Calculated properties

Crystal  Space group  System  Method  Remark  Result  measured
ordered HfSi₀.₅Sn₀.₅(010)  P2₁/m  t_film = 3.9 Å  DFT-PBE  doubtful: it includes the strain energy of another functional's geometry  surface energy σ 1.41 J/m2  -
Fe₅B₂Si  I4/mcm  manganese on the iron site (4-fold site), x_Mn = 5%  DFT (LDA)  -  density of states N(E) averaged over approximately EF ± 0.4 eV 1.077 states/eV per atom; degree of spin polarisation around EF -26.55 %; net spin magnetization integrated over the cell 23.93 Bohr magnetons; maximum local spin moment 1.603 Bohr magnetons  -
Ta₂NbN₃(010)  Amm2  t_film = 8.8 Å  DFT-PBEsol  -  density of states N(E) averaged over approximately EF ± 0.2 eV 0.507 states/eV per atom  -
In₃P₂As  I4/mmm  -  DFT-PBEsol  -  second-order elastic constant C33 170.4 GPa; second-order elastic constant C44 24.31 GPa; Poisson's ratio (Hill) 0.301; longitudinal sound speed in the polycrystalline material 4.540 km/s; transverse elastic wave velocity in the polycrystal 2.421 km/s; elastic Debye temperature θD 291.8 K  -
Ag2Cr3SeS5Te  P3  -  rev-vdW-DF2  -  density of states N(E) averaged over approximately EF ± 0.4 eV 0.439 states/eV per atom; degree of spin polarisation around EF 70.67 %; maximum local spin moment 0.731 Bohr magnetons  -
ordered Hf₀.₅Ti₀.₅O₂  P2/c  -  AM05  -  theoretical bandgap 2.82 eV  Hf0.5Ti0.5O2 (orthorhombic, Pbcn): optical gap = 3.42 eV (nanostructure, nanocrystalline sputtered film, allowed indirect transition, optical transmission)
HfMoCN(112̄0)  P3m1  t_film = 5.9 Å  DFT (LDA)  -  surface energy σ 3.10 J/m2  -
Li₃AgCl₃Br  I4mm  -  DFT-PBE  -  theoretical Eg^dir 3.231 eV  -